Computed values

Within GGA-PBEsol, IrNbTa [Fmmm, orthorhombic] is found to have an atomic volume of 17.1 Å3/atom.